Simulation summary

We ran HSE06 on ZrFe5Ga7 (C2, No. 5) and found that its average DOS within approximately ±0.4 eV of the Fermi level is 0.299 states/eV per atom, its spin polarisation of the electronic states near the Fermi level is -22.91 % and its largest atomic spin magnetic moment is 2.980 Bohr magnetons.
When a neutral C interstitial in SrZnSi (P63/mmc) (24-atom cell) is calculated with HSEsol (remark: doubtful: the average over energy may be far from the value at the Fermi level itself, and can even change the other way), the average DOS within approximately ±0.4 eV of the Fermi level is 0.212 states/eV per atom.
We ran PBEsol on a neutral vacant Mg site in MgZrCo2 (Fm-3m, No. 225) (32-atom cell) and found that its average DOS within approximately ±0.4 eV of the Fermi level is 0.661 states/eV per atom.
We ran r²SCAN on a neutral vacant Ti site (8-fold site) in Ti2Ni2Cu2InAl (P-4m2, No. 115) (32-atom cell) and found that its average DOS within approximately ±0.4 eV of the Fermi level is 0.558 states/eV per atom.